Within r2SCAN meta-GGA, an O atom (bonded to 3 In; 3.80 Å from the defect) at interstitial H (charge +1; as a hydroxyl; nearest metals In at 2.5 Å, In at 2.6 Å, In at 2.8 Å, In at 2.9 Å and In at 2.9 Å) in amorphous phase of In-Ga-Zn-O with 10:1:1 cation stoichiometry (remark: not checked against measurements; a learned potential made the glass; the structure isn't a minimum in HSE06; includes a lasting rearrangement of the glass; without the cell's charged background, about 0.2 eV higher per unit of positive charge; with the core hole its sign may differ) is found to have an O 1s BE shift (initial state only) vs. mean O BE of the defect-free film of -0.21 eV and an initial-state ΔBE(O 1s) vs. the same atom without the defect of -0.18 eV. Within HSE06 hybrid DFT, an O₂Si≡Si• centre near the SiO2/Si(110) interface (1.4 Å into the amorphous SiO2 from interface 1, total charge 0, reaction: Si• + H2O → Si-OH + H) (remark: one path at one site in one model; the released atom ends up bonded, not free; an end point may not be fully relaxed; more than one step, with one saddle converged; the path dips below its start; not checked against measurements) is found to have a forward activation energy of 0.53 eV. The reaction Hf(NMe2)4 → C8H23HfN4* + H* (by C-H scission; Hf(NMe2)4 = tetrakis(dimethylamido)hafnium) at a full inhibitor layer of 3-hexyne (bound by hexyne → C6H9* + ½ H2; 3.2 per nm²) on pristine Ru(0001) (at a gas pressure of 10 Pa, in a 1.57 nm² simulation cell) was studied in transition-state theory on r2SCAN+rVV10 (remark: not checked against measurements; a product has no bond to the surface, and might desorb; assumes that the H is carried off; with estimated vibrations), where its log10 of net reaction events per site per second at 150 °C, disregarding competing reactions equals -17.4, its log10 of net reaction events per site per second at 250 °C, disregarding competing reactions equals -15.4 and its log10 of net reaction events per site per second at 350 °C, disregarding competing reactions equals -13.9. Within r2SCAN+rVV10, the reaction Mg(TMEDA)* + 2 F* → Mg vacancy + MgF2(TMEDA)(g) (TMEDA = tetramethylethylenediamine) at a top Mg atom (originally bonded to 5 F) on MgF2(110) (1.58 nm² cell) (remark: not checked against measurements) is found to have an energy required for desorption of the etch product of 6.15 eV. Within r2SCAN meta-GGA, a single F atom inserted into amorphous Ti37Al27C36 (in one cell, at the highest saddle of the easiest endless path, with nearby atoms Al 1.73, Ti 2.01, Al 2.54 Å away) (remark: a learned potential made the glass) is found to have a Bader effective charge of F of -0.97 e, an approximate partial volume of F of 14.8 Å³ and a max. displacement u_max of the host atoms (reached by Al) of 0.60 Å. A Ga atom (bonded to 4 O at 1.82 to 1.87 Å) in amorphous indium gallium oxide with an atomic In:Ga ratio of 1:1 (pristine, quenched model 1) was studied in r2SCAN meta-GGA (remark: such values missed their lab check; a learned potential made the glass), where its ⁷¹Ga quadrupole coupling constant (C_Q) equals 18.2 MHz and its asymmetry ηQ of the quadrupole coupling tensor equals 0.58. Within RPBE at r2SCAN's lattice, N on the O site (N(O)) in monoclinic zirconia (No. 14) (charge +4, at a 3-fold site of O, C1 symmetry, local vibrational mode: the 2nd highest of 2, an asymmetric O-N-O stretch) (remark: its lab check passed, but had no case like this) is found to have a harmonic vibrational wavenumber of 908 cm^-1. HfO2 in the tetragonal P42/nmc structure with Nd replacing 6.25% of the cations, charge-balanced by vacancies on 1.56% of the O sites (cell and ions relaxed to zero stress, single Hf30Nd2O63 SQS cell) was studied in DFT (PBEsol) (remark: the same calculation in r2SCAN+rVV10 missed its lab check; the tetragonal cell is distorted, and is tetragonal only on average), where its ΔE relative to the polar Pca2_1 phase equals 27.3 meV per formula unit.